Q: What does AM05 give for Pd2Au3In (Fddd)?
A: The density of states within about 0.4 eV of the Fermi level is 0.340 states/eV per atom.

Q: What does BLYP give for NiPt14V (P4/mmm, #123)?
A: The density of states within about 0.4 eV of the Fermi level is 1.329 states/eV per atom, the spin polarisation near the Fermi level is -3.13 % and the largest spin moment on one atom is 0.507 μB.

Q: What does PBEsol give for Ni7Pt2Fe2 (C2/m, #12)?
A: The volume is 11.5 Å³ per atom.

Q: What does PBEsol give for InTi4SiC2(11-20) surface (P-6m2, #187) (slab thickness = 6.1 Å)?
A: The surface energy is 2.51 J/m².

Task: estimate the HSE06 result for the (110) surface of Ag4Sn (I4/m) (13.8 Å film).
Answer: work function 3.84 eV

Q: What does HSE06 give for the neutral V_Ga defect (site 1 of 2) in Ga3Ba2Si (Fmmm, #69) (24 atoms per supercell)?
A: The density of states within about 0.4 eV of the Fermi level is 0.445 states/eV per atom.

Task: estimate the HSE06 result for the Ni_Al defect (site 3 of 3) in Al6Fe (Cmcm, #63) (1-in-24 replacement).
Answer: substitution energy -0.38 eV

Task: estimate the HSE06 result for a (001) slab of titanium orthosilicate (TiSiO4) (P-421m, #113) (slab thickness = 11.4 Å).
Answer: calculated smallest direct gap 3.409 eV